Simulation summary

Compound; Symmetry; Case; observed; Theory; Remark; Electron band mass [m₀]
Na4TeO5; I4; -; -; EV93; -; 0.54
Cs2Rb2Ag2PAs; Pm; -; -; r2SCAN; doubtful; 0.37
BiO2; C2/c; +3% biaxial strain in the (100) plane, other dimensions held; -; optB88-vdW; -; 0.89
wurtzite boron phosphide; P63mc; under +2.25% shear between [1-100] and [11-20]; unstrained BP (zincblende, F-43m): electron mass 0.67 m_e (300 K); GFN1-xTB (tight binding); -; 0.56
2H-cuprous aluminate; P63/mmc; -; -; HSE06; -; 0.67
ScGe2BiTe5; P3m1; -2% isotropic strain within the (0001) plane; -; r2SCAN+rVV10; -; 0.46
NaAlAsH; P63mc; -; -; r2SCAN; -; 0.34
Cu2InGaS4; I-42m; at 3 GPa; -; TASK; -; 0.21